Simulation summary

According to r2SCAN, an H-occupied O vacancy in amorphous In-Si oxide with In:Si = 5:1 (charge state -1, H bonded to Si (1.49 Å), closest O 2.47 Å away from H) (remark: a learned potential made the glass; this method's wavenumbers just missed their lab check) has a highest harmonic vibrational frequency of H of 2110 cm^-1 and a H Bader charge of -0.76 e.
At the ωB97M-V/C-PCM//B3LYP-D4 level, the oxidative attack of HOCl on the Si–Ge bond of the SiH$_{2}$(GeH$_{3}$)–GeH$_{3}$ cluster model of SiGe in water (3 addl. explicit H2O, 1 M etchant, alt. path (not lowest found), stepwise oxidation) (remark: this method missed its lab check; only the oxidant's O transfer was searched, and its Cl transfer may be much faster; ωB97M-V's barriers for Ge and SiGe are far above those from measured etch rates) shows a Gibbs free energy of activation ΔG‡ at 25 °C for the greatest climb from the reactants or any previously reached minimum of 121.4 kJ/mol.
According to RPBE//rev-vdW-DF2, PtF$_{4}$ on Pt(111) (remark: the same calculation in rev-vdW-DF2 missed its lab check on binding energies) has a Gibbs adsorption energy within the harmonic approximation at 200 °C and 10 Pa of -0.18 eV, a Gibbs adsorption energy within the harmonic approximation at 300 °C and 10 Pa of 0.08 eV and a Gibbs adsorption energy within the harmonic approximation at 400 °C and 10 Pa of 0.33 eV.
According to HSE06-D3(BJ)//r2SCAN+rVV10, the reaction In-O-H* + SiMe3(NMe2) → In-O-SiMe3* + HNMe2 (next cycle's ligand exchange; following O-H* + InMe3 → O-InMe2* + CH4 and then O-InMe2* + H2O → O-InMe(OH)* + CH4 and then O-InMe(OH)* + H2O → O-In(OH)2* + CH4; the grafted In is bonded to one O and one OH of the surface) on α-cristobalite SiO2(101) with 4.9 single silanols per nm² (1.63 nm² cell) (remark: r2SCAN+rVV10 missed its lab check on barriers; a higher saddle may lie on the way; a lower path may exist; the saddle covers only a later part of the step; the starting surface has a lower form) has an E$_{a}$ (from the adsorbed state) of 0.73 eV, a barrier height measured from the separated reactants of -0.18 eV and an overall activation energy (maximum energy increase from any state to any later state, including desorption) of 0.90 eV.
At the HSE06 level, the Ga-Ga pair (Ga$_{\mathrm{Si}}$–Ga$_{\mathrm{Si}}$) in zinc-blende Si$_{0.5}$Ge$_{0.5}$ (an ordered alloy, charge -1, spin 1/2, about C2v symmetry, nucleus: Si with 4 Ge at 2.37 to 2.41 Å, 2.37 Å from the atom with the most spin, mean of 2 alike) (remark: the cell is far too small for this state) shows a ∫(ρ↑ − ρ↓) dV over the atom's Voronoi cell of 0.006 electrons, a s-orbital spin population in the atom's PAW sphere of -0.001 electrons, a p-projected spin magnetization within the atom's PAW sphere of 0.001 electrons and an atomic d spin population ρ$_{d}$ (PAW sphere) of 0.002 electrons.
According to HSE06, Se on Si's site next to Se on Si's site in diamond cubic Si (Fd-3m) (charge +1, spin 1/2, about D3d symmetry) (remark: probably depends on the cell's size; sensitive to the k-mesh) has a total spin-up minus spin-down population of the Se atoms of 0.03 electrons and a total spin-up minus spin-down population of the Si atoms of 0.96 electrons.
At the RPBE//rev-vdW-DF2 level, the surface reaction CH$_{3}$N_ads → CH$_{2}$N_ads + H_ads on RuAl(110), Al/Ru termination (remark: not checked against measurements) shows a Δ$_{r}$E for separately adsorbed species of -0.12 eV.
According to DD-r2SCAN, the Mg-vacancy pair (Mg$_{\mathrm{Al}}$–V$_{\mathrm{Al}}$) in w-AlN (M$_{tot}$ = 3 μ_B at q = -1, M$_{tot}$ = 2 μ_B at q = -2) (remark: the spin is unsure; the pair isn't bound at some charges) has an ε(-/2-) − E$_{v}$ of 2.82 eV and an E$_{c}$ − ε(-/2-) of 3.83 eV.